r2SCAN gives Re2MoC (P3m1, #156) a net moment of 0.00 μB/atom. r2SCAN predicts that Co3Ta (P63/mmc, #194) has a net moment of 0.00 μB/atom. r²SCAN+rVV10 predicts that ZnSe (Pbam, #55) has a net moment of 0.00 μB/atom. r2SCAN gives ZnMgCa2As2Se (R3m, #160) a net moment of 0.00 μB/atom. r2SCAN gives Zr3O (R-3, #148) a net moment of 0.00 μB/atom. r²SCAN+rVV10 gives Zn2CdMg2Se5 (Imm2, #44) a net moment of 0.00 μB/atom. r²SCAN+rVV10 predicts that SnIn2ZnN4 (I-42m, #121) has a net moment of 0.00 μB/atom. r²SCAN+U predicts that MoO3 (P31c, #159) has a net moment of 0.00 μB/atom. r2SCAN gives V44Pa (I4/mmm, #139) (remark: the magnetic order is undecided) a net moment of 0.00 μB/atom. r2SCAN gives Pt3Mo (Pmmn, #59) a net moment of 0.00 μB/atom. HSE06 predicts that V4O5 (I4/m, #87) has a net moment of 0.00 μB/atom. r²SCAN+rVV10 predicts that BiF5 (I4/m) has a net moment of 0.00 μB/atom. r²SCAN+rVV10 gives InZn4Na3F12 (Pmc21, #26) a net moment of 0.00 μB/atom. r²SCAN+rVV10 predicts that Be3Mg2Te5 (P21, #4) has a net moment of 0.00 μB/atom. r2SCAN gives WInO4F (C2/c, #15) a net moment of 0.00 μB/atom. r2SCAN gives Sc4MgN3F (P3m1, #156) (remark: the magnetic order is undecided) a net moment of 0.11 μB/atom. HSE06 predicts that Fe2Ni11O14 (Pmma, #51) (remark: the magnetic order is undecided) has a net moment of 0.00 μB/atom. r²SCAN+rVV10 predicts that MgS (P63/mmc) has a net moment of 0.00 μB/atom. r²SCAN+U+rVV10 gives CuP2O6 (C2/c, #15) a net moment of 0.00 μB/atom.